Calculated properties

Q: What does rev-vdW-DF2//r2SCAN+rVV10 give for the reaction HF(g) → F(surface) + 1/2 H2(g) on clean GaAs(110) surface after uptake of 17.7 F atoms/nm² (1.35 nm^2 surface supercell) (remark: r2SCAN+rVV10 missed its lab check on metals; a rebuilt layer, which a real surface needn't reach)?
A: The mean differential reaction energy over the range from zero to this coverage is -0.51 eV.

Q: What does r²SCAN give for MgZnO2 (Pmc21) with Ga on 6.25% of the Mg sites (1.3×10²¹ cm⁻³) (ordered alloy, periodic array of neutral dopants, at the undoped r2SCAN lattice, no spin-orbit coupling) (remark: the same calculation in HSE06 missed its lab check)?
A: The theoretical shift in bandgap energy from the undoped to the doped crystal (host-like band edges) is -0.131 eV.